Simulation summary

Crystal, Case, Functional, Remark, Integrated s spin density within the atom's PAW sphere [electrons], l = 1 projected spin population in the atom's PAW augmentation sphere [electrons], n_d↑ − n_d↓ in the atom's PAW sphere [electrons]
amorphous InGaZnO4 (cooled at 3 K/ps), "Zn atom (neighbours O at 1.98, 2.00, 2.01 and 2.09 Å; H at 1.81 Å; nearest metal Zn at 2.78 Å; 1.81 Å from the defect) at interstitial H (charge 0; as H on metal; nearest metals Zn at 1.8 Å, Zn at 1.9 Å, In at 2.5 Å, Ga at 2.8 Å and Zn at 3.4 Å)", HSE06 on r²SCAN geometries, a learned potential made the glass; the structure isn't a minimum in HSE06; this form is never the stable one in HSE06, -0.009, 0.001, 0.062